{"formula": "CEr2Fe2Si2", "sg": "C2/m", "xc": "r²SCAN", "minimum iron–carbon bond distance d_min [Å]": 1.79, "minimum iron–silicon bond distance d_min [Å]": 2.28, "minimum erbium–carbon bond distance d_min [Å]": 2.54}
{"formula": "NaMnVO4", "sg": "Cmcm", "xc": "r2SCAN+U", "energy above the ground-state hull [meV per atom]": 0.0, "mass per unit volume [g/cc]": 3.67}